Simulation summary

* ordered In0.25Ga0.75Sb (P3m1): DFT-r2SCAN formation enthalpy -0.20 eV/atom
* BaVSe3 (P63/mmc), spins ferromagnetic: WC (remark: doubtful: it includes the strain energy of another functional's geometry) formation enthalpy -1.34 eV/atom
* CoPd (Pmm2), magnetic ordering: ferromagnetic: DFT-PBEsol formation enthalpy 0.08 eV/atom
* Mo3P (I-42m): MACE-MPA-0 (machine-learned potential) formation enthalpy -0.35 eV/atom